GeBiSbTe₄ (C2/m, #12), ε_biax = +2% in the (001) plane
functional: PBE
V/N: 32.1 Å^3/atom

Sn$_3$SSe$_5$ (P3m1)
functional: MACE-MPA-0 (machine-learned potential)
remark: doubtful: it includes the strain energy of another functional's geometry
ΔE$_f$: -0.33 eV per atom

YFe$_3$GaBi (P$\bar{6}$m2), under uniaxial strain of +1.5% in the [1$\bar{1}$00] direction
functional: PBEsol
V/N: 17.2 Å^3/atom

ordered Si$_{0.5}$Sn$_{0.5}$ (Cm), under uniaxial strain of +0.75% in the [010] direction
functional: GFN1-xTB (tight binding)
strain-induced change in total energy: 0.307 meV per atom
uniaxial stress (tension positive): 0.525 GPa